Computed values

- TiWRuIr (P4mm): MACE-MPA-0 (machine-learned potential) formation energy -0.22 eV/atom